Calculated properties

| crystal | symmetry | theory | remark | electron thermal conductivity ke at room temperature (WF law) [W m-1 K-1] | B/G | longitudinal speed of sound [km s⁻¹] | shear sound velocity [km s⁻¹] | Debye sound velocity vD [km s⁻¹] | Debye characteristic temperature [K] | κL,min [W m-1 K-1] |
|---|---|---|---|---|---|---|---|---|---|---|
| Pd2Ge | I4/mmm | DFT-r2SCAN | metallic, and in good metals electrons carry most of the heat | 100 | 3.88 | 4.63 | 2.03 | 2.29 | 268 | 0.75 |